Calculated properties

## Ca$_{2}$Pd$_{3}$AuAs$_{4}$ (space group P-4m2)
r²SCAN results
formation energy: -0.71 eV per atom

## Hf₃RhIrCuAl₃ (space group #174)
r²SCAN results
elastic stiffness C11: 268 GPa
elastic stiffness C12: 101 GPa
elastic stiffness C13: 136 GPa
elastic stiffness C33: 199 GPa
elastic stiffness C44: 112 GPa

## Pd5Pt4Ge4 (space group I4/m)
r²SCAN results
spectral extent of optical hyperbolicity: 0.00 eV
mean imaginary dielectric constant ε₂ due to interband transitions at wavelengths of 800 to 2500 nm: 42

## Pt$_{3}$GaB (space group P2$_{1}$/m)
r²SCAN results
maximum ρλ over the transport axes: 30.1 ×10⁻¹⁶ Ω m²

## Ca$_{2}$Zn$_{4}$Ga$_{3}$Sn (space group P-4m2)
r²SCAN results
average Bader charge of Ca: 1.40 e
average Bader charge of Zn: -0.27 e
average Bader charge of Ga: -0.48 e
average Bader charge of Sn: -0.29 e

## Sc$_{8}$NiZn$_{2}$ (space group C2/m)
r²SCAN results
Sc 3d partial density of states at the Fermi level per eV per Sc atom: 0.69
Ni 3d partial density of states at the Fermi level per eV per Ni atom: 0.37
Zn 3d partial density of states at the Fermi level per eV per Zn atom: 0.016

## CaYIr$_{4}$ (space group F-43m)
r²SCAN results
average Bader charge of Ca: 1.35 e
average Bader charge of Y: 1.78 e
average Bader charge of Ir: -0.78 e

## Sc$_{6}$Ge$_{2}$PTe$_{3}$ (space group C2/m)
r²SCAN results
interband ε$_{2}$ at 3 eV: 11
interband ε$_{2}$ at 5 eV: 8.3